Simulation summary

compound	space group	system	method	G0W0 ionization potential [eV]	G0W0 electron affinity of the most stable surface [eV]
BeLiBO₃	P2₁/c	(10-1) slab	band alignment in G0W0 (on r²SCAN's bands)	9.13	-0.71
AgGa5Se8	P-42m	(001) surface	band alignment in G0W0 (on r²SCAN's bands)	6.05	4.31